Simulation summary

Within r²SCAN+rVV10, Na1 O3 Rb1 Sn2 (space group R32) is found to have a magnetic moment per atom of 0.00 μ_B/atom. Within r²SCAN, B4 Co2 Ti3 V1 (space group Cmmm) is found to have a magnetic moment per atom of 0.30 μ_B/atom.